Simulation summary

Within TM, S7SeTi2W2 in P3m1, #156 (remark: doubtful: it includes the strain energy of another functional's geometry) is found to have an E_form of -1.04 eV atom⁻¹.

Cd3Ga3SSb3Se2 in Cm, #8 was studied in mBEEF (remark: doubtful: it includes the strain energy of another functional's geometry), where its E_form equals -0.44 eV atom⁻¹.

ClMgS2Sb in C2/m, #12 was studied in DFT-HSE06, where its E_form equals -1.06 eV atom⁻¹.

Within HSE06+D3(BJ), Cl2I4P3Rh3 in Cm, #8 is found to have an E_form of -0.74 eV atom⁻¹.

Within WC, Al3InS6 in Cm, #8 (remark: doubtful: it includes the strain energy of another functional's geometry) is found to have an E_form of -0.92 eV atom⁻¹.

AgCoIr in I4mm, #107 was studied in DFT-HSE06, where its E_form equals 0.17 eV atom⁻¹.

As measured, NbNi (phase not stated) has a formation enthalpy of -45.2 kJ/mol. NbNi in P4/mmm, #123 was studied in PET-OMat-S (machine-learned potential), where its E_form equals -0.14 eV atom⁻¹.

AlInScSn in Pmmm, #47 was studied in revTPSS (remark: doubtful: it includes the strain energy of another functional's geometry), where its E_form equals -0.37 eV atom⁻¹.

Within rSCAN, MoSe3TeZr in P3m1, #156 (remark: doubtful: it includes the strain energy of another functional's geometry) is found to have an E_form of -0.84 eV atom⁻¹.

Within SevenNet-l3i5 (machine-learned potential), As3LiSi2 in Imm2, #44 is found to have an E_form of -0.22 eV atom⁻¹.

Within r2SCAN+D3(BJ), Sn4SiGe3 in P3m1 is found to have an E_form of 0.07 eV atom⁻¹.

Within DFT-PBEsol, Be3S3SeZn in P3m1, #156 is found to have an E_form of -0.93 eV atom⁻¹.

Ge3Ni4Ti in Im-3m, #229 was studied in mBEEF, where its E_form equals -0.32 eV atom⁻¹.

Within DFT-HSE06, PtTa in P4/nmm, #129 is found to have an E_form of -0.78 eV atom⁻¹.

Within MS1, Co4ScTi in F-43m, #216 is found to have an E_form of -0.24 eV atom⁻¹.

Within DFT-HSE06, La2Ni2PSi in P-6m2, #187 is found to have an E_form of -1.02 eV atom⁻¹.